* monoclinic Al3Ga2In3P8 (space group Cm), indium-site cadmium (site 2 of 3), 1-in-6 replacement: PET-OMat-S+D3(BJ) (machine-learned potential) ΔE_sub 0.8 eV
* AlZr3C2 MAX phase, zirconium-site calcium (6-fold site), 1-in-18 replacement: r²SCAN+SOC ΔE_sub 3.5 eV
* Hg2Zn5S6Te (space group R3m), Bi substituting for S (site 2 of 6), 1 in 18: GAM (remark: doubtful: it includes the strain energy of another functional's geometry) ΔE_sub 2.0 eV
* trigonal PtSnS4 (space group P-3m1), sulfur-site arsenic (site 1 of 4), 1-in-24 replacement: rev-vdW-DF2 ΔE_sub 1.8 eV
* B1 ScN, scandium-site calcium, 1-in-27 replacement: r²SCAN+SOC ΔE_sub 3.7 eV
* hexagonal Al5W (space group P6322), aluminum-site iridium (site 3 of 3), 1-in-30 replacement: GGA-PBEsol ΔE_sub -0.7 eV
* V2Ta Laves phase (space group Fd-3m), tantalum-site indium, 1-in-8 replacement: LDA ΔE_sub 0.8 eV
* Cd3Zn3Se5Te (space group Cm), Al substituting for Cd (site 2 of 3), 1 in 9: PET-OMat-S+D3(BJ) (machine-learned potential) ΔE_sub -0.2 eV
* monoclinic Pd2PtTe4Se2 (space group Cm), selenium-site sulfur (next to 3 Pd), 1-in-6 replacement: TM (remark: doubtful: it includes the strain energy of another functional's geometry) ΔE_sub 0.1 eV
* YTaN2 (space group P63/mmc), Gd substituting for Y, 1 in 8: r²SCAN ΔE_sub 0.5 eV
* orthorhombic W3TaS2Se6 (space group Pmm2), selenium-site tellurium (site 1 of 3), 1-in-12 replacement: PET-OMat-S (machine-learned potential) (remark: doubtful: it includes the strain energy of another functional's geometry) ΔE_sub 0.7 eV
* trigonal Sn2NiAuPd (space group P3m1), tin-site bismuth (next to 3 Ni and 3 Pd), 1-in-12 replacement: GGA-PBEsol ΔE_sub 0.9 eV
* tetragonal AlGaZn2Ca (space group I-4m2), zinc-site cadmium, 1-in-10 replacement: GGA-PBEsol ΔE_sub 0.4 eV
* InGa4N5 (space group Cm), Al substituting for Ga (site 3 of 4), 1 in 12: r²SCAN ΔE_sub -1.9 eV
* tetragonal Co6IrTi (space group P4/mmm), iridium-site nickel, 1-in-4 replacement: GGA-PBEsol ΔE_sub 0.1 eV
* tetragonal Al3InP4 (space group P-4m2), aluminum-site gallium (site 1 of 2), 1-in-12 replacement: r²SCAN ΔE_sub 0.5 eV
* β-GaSe (space group P63/mmc), selenium-site tantalum, 1-in-16 replacement: SevenNet-l3i5+D3(BJ) (machine-learned potential) ΔE_sub 3.8 eV
* orthorhombic CuPdRhTi (space group Pmmm), titanium-site tantalum, 1-in-8 replacement: optPBE-vdW (remark: doubtful: it includes the strain energy of another functional's geometry) ΔE_sub 1.0 eV
* orthorhombic Cu3SbS4 (space group Pmn21), copper-site silicon (site 1 of 2), 1-in-12 replacement: HSE06 ΔE_sub 0.7 eV
* hexagonal Cu2Ti (space group P6/mmm), titanium-site zirconium, 1-in-9 replacement: r²SCAN ΔE_sub 0.1 eV
* NiAs-type AlP, aluminum-site nickel, 1-in-18 replacement: r²SCAN ΔE_sub 1.0 eV
* monoclinic SnGe6Se3Te4 (space group Cm), tin-site copper, 1-in-4 replacement: SevenNet-l3i5 (machine-learned potential) ΔE_sub 0.6 eV
* rhombohedral AlGa4As4Sb (space group R3m), aluminum-site tin, 1-in-4 replacement: vdW-DF2 (remark: doubtful: it includes the strain energy of another functional's geometry) ΔE_sub 1.4 eV
* SnCdP2 chalcopyrite, tin-site nickel, 1-in-8 replacement: r²SCAN ΔE_sub 1.6 eV
* ScTe2 (space group C2/m), Ti substituting for Sc, 1 in 10: GGA-PBEsol ΔE_sub 1.1 eV
* orthorhombic Sn3Rh4Ca2Sb (space group C222), tin-site bismuth (4-fold site), 1-in-9 replacement: MACE-MPA-0 (machine-learned potential) ΔE_sub 0.6 eV
* Co3Si (space group P63/mmc), Mo substituting for Co, 1 in 18: GGA-PBEsol ΔE_sub 0.5 eV
* orthorhombic Al6Ni4CoRh (space group Pmm2), nickel-site zinc (site 4 of 4), 1-in-8 replacement: HSE06 (remark: doubtful) ΔE_sub 1.9 eV
* tetragonal TlKCl2 (space group P4/mmm), potassium-site rubidium, 1-in-8 replacement: PBEsol+D3(BJ) (remark: doubtful: it includes the strain energy of another functional's geometry) ΔE_sub 0.0 eV
* LaZn2GaGe (space group Cmme), Sb substituting for Ge, 1 in 6: PET-OMat-S (machine-learned potential) ΔE_sub 0.4 eV
* monoclinic SnGe2Si5 (space group Pm), germanium-site gallium (next to 3 Si and 1 Sn), 1-in-8 replacement: optB86b-vdW (remark: doubtful: it includes the strain energy of another functional's geometry) ΔE_sub 0.3 eV
* trigonal W2SSe3 (space group P3m1), tungsten-site antimony (site 4 of 4), 1-in-12 replacement: GGA-PBEsol (remark: doubtful: it includes the strain energy of another functional's geometry) ΔE_sub 4.6 eV